According to DFT (r2SCAN), triclinic Na15Mg4Al7Sn4O30 in P1, #1 has a volumetric mass density of 3.26 g/cc, an E_hull (compound itself excluded from the hull) of 105 meV/atom and an atomization energy per atom of 4.81 eV/atom.
According to DFT (r2SCAN), trigonal SrAs2O6 in P-31m, #162 has a volumetric mass density of 4.93 g/cc, an E_hull (compound itself excluded from the hull) of -93 meV/atom and an atomization energy per atom of 4.66 eV/atom.
At the DFT (r2SCAN) level, triclinic Cu3GaAl8O15 in P1, #1 shows a volumetric mass density of 4.56 g/cc, an E_hull (compound itself excluded from the hull) of 51 meV/atom and an atomization energy per atom of 5.86 eV/atom.
According to r2SCAN+U, SrPbV2O8 in C2/c has a volumetric mass density of 4.52 g/cc.
At the DFT (r2SCAN) level, orthorhombic Ba2PtAu2 in Amm2, #38 shows a volumetric mass density of 9.72 g/cc, an E_hull (compound itself excluded from the hull) of 47 meV/atom, an atomization energy per atom of 4.12 eV/atom and a total DOS at the Fermi energy of 0.40 per eV per atom.
According to DFT (r2SCAN), tetragonal RbW30Mo12Bi4 in P4/mmm, #123 has a volumetric mass density of 14.99 g/cc, an E_hull (compound itself excluded from the hull) of 52 meV/atom, an atomization energy per atom of 6.71 eV/atom and a total DOS at the Fermi energy of 0.34 per eV per atom.
According to DFT (r2SCAN), cubic LaIr2 in Fd-3m, #227 has a volumetric mass density of 15.22 g/cc, an E_hull (compound itself excluded from the hull) of -116 meV/atom, an atomization energy per atom of 6.84 eV/atom and a total DOS at the Fermi energy of 0.31 per eV per atom.
According to r2SCAN+rVV10, tetragonal CsIr4Ga2Al2 in P4/nmm, #129 has a volumetric mass density of 11.24 g/cc, an atomization energy per atom of 5.55 eV/atom and a total DOS at the Fermi energy of 0.354 per eV per atom.
According to DFT (r2SCAN), Ir in C2/m has a volumetric mass density of 21.84 g/cc, an E_hull (compound itself excluded from the hull) of 77 meV/atom, an atomization energy per atom of 7.05 eV/atom and a total DOS at the Fermi energy of 0.90 per eV per atom. Experiment gives Ir (Fm-3m) a cohesive energy of 159 kcal/mol (300 K). Experiment gives Ir (fcc, Fm-3m) a density of 22.6 g/cm³ (293 K).
At the r2SCAN+rVV10 level, monoclinic ordered Hf1.5Zr1.5O5Se in P21/c, #14 shows a volumetric mass density of 8.23 g/cc, an E_hull (compound itself excluded from the hull) of 19 meV/atom and an atomization energy per atom of 7.44 eV/atom.
At the DFT (r2SCAN) level, MgSiP2 in Pna21 shows a volumetric mass density of 2.27 g/cc, an E_hull (compound itself excluded from the hull) of -74 meV/atom and an atomization energy per atom of 3.82 eV/atom. Experimentally, MgSiP2 (chalcopyrite, I-42d) has a density of 2.296 g/cm³ (X-ray).
According to DFT (r2SCAN), cubic Ca3Ni20As6 in Fm-3m, #225 has a volumetric mass density of 7.56 g/cc, an atomization energy per atom of 4.23 eV/atom and a total DOS at the Fermi energy of 0.307 per eV per atom.
At the DFT (r2SCAN) level, hexagonal SnNbS2 in P63/mmc, #194 shows a volumetric mass density of 5.42 g/cc, an E_hull (compound itself excluded from the hull) of 0 meV/atom, an atomization energy per atom of 4.89 eV/atom and a total DOS at the Fermi energy of 0.28 per eV per atom. Experimentally, SnNbS2 (P63/mmc) has a density of 5.51 g/cm³ (X-ray density, X-ray powder diffraction).
According to DFT (r2SCAN), rhombohedral Ca3P2 in R-3c, #167 has a volumetric mass density of 2.09 g/cc, an E_hull (compound itself excluded from the hull) of 35 meV/atom and an atomization energy per atom of 3.90 eV/atom. As measured, Ca3P2 (tetragonal) has a density of 2.51 g/cm³ (288 K).
According to r2SCAN+D4, cubic BN in F-43m, #216 has a volumetric mass density of 3.52 g/cc and an E_hull (compound itself excluded from the hull) of 29 meV/atom. Experiment gives it a density of 3.49 g/cm³ (cubic, polycrystal, compact pressed at 2440 C, no residual graphitic BN, water immersion).
At the r2SCAN+U+rVV10 level, Co2MoO4(TeO3) in R3 shows a volumetric mass density of 4.70 g/cc and an E_hull (compound itself excluded from the hull) of 41 meV/atom.
According to DFT (r2SCAN), BaCu2SnSeS3 in Ama2 has a volumetric mass density of 4.82 g/cc, an E_hull (compound itself excluded from the hull) of 3 meV/atom and an atomization energy per atom of 4.00 eV/atom.
At the DFT (r2SCAN) level, Lu7Ag4Cu3S14 in P3 shows a volumetric mass density of 6.43 g/cc, an E_hull (compound itself excluded from the hull) of 20 meV/atom and an atomization energy per atom of 4.88 eV/atom.
At the r2SCAN+rVV10 level, trigonal NiB36N36 in P3m1, #156 shows a volumetric mass density of 2.42 g/cc, an E_hull (compound itself excluded from the hull) of 48 meV/atom and an atomization energy per atom of 6.88 eV/atom.
According to DFT (r2SCAN), trigonal Ti5HgPbB8 in P3m1, #156 has a volumetric mass density of 7.32 g/cc, an E_hull (compound itself excluded from the hull) of 53 meV/atom, an atomization energy per atom of 5.94 eV/atom and a total DOS at the Fermi energy of 0.33 per eV per atom.
At the r2SCAN+rVV10 level, trigonal Bi2Mn(TeO6)(SeO4)2 in P-31c, #163 shows a volumetric mass density of 5.88 g/cc, an E_hull (compound itself excluded from the hull) of 40 meV/atom and an atomization energy per atom of 3.97 eV/atom.
At the DFT (r2SCAN) level, K2MgAu9 in Pmm2 shows a volumetric mass density of 12.09 g/cc, an E_hull (compound itself excluded from the hull) of 31 meV/atom, an atomization energy per atom of 3.15 eV/atom and a total DOS at the Fermi energy of 0.26 per eV per atom.
At the DFT (r2SCAN) level, PdTa4S8 in P63/mmc shows a volumetric mass density of 7.49 g/cc, an E_hull (compound itself excluded from the hull) of -10 meV/atom, an atomization energy per atom of 5.72 eV/atom and a total DOS at the Fermi energy of 0.46 per eV per atom.
At the DFT (r2SCAN) level, tetragonal MoO(PO4) in P4/n, #85 shows a volumetric mass density of 4.18 g/cc, an E_hull (compound itself excluded from the hull) of 12 meV/atom and an atomization energy per atom of 5.55 eV/atom. In experiments on MoO(PO4) (P4/n), the density is 4.06 g/cm³ (single crystal, directly measured density).